DFT results

Formula, Case, Method, Density of states within about 0.4 eV of the Fermi level [states/eV per atom]
keithconnite (Pd₂₀Te₇), "Au on the Pd site (site 3 of 4), 1 in 20", r²SCAN, 0.430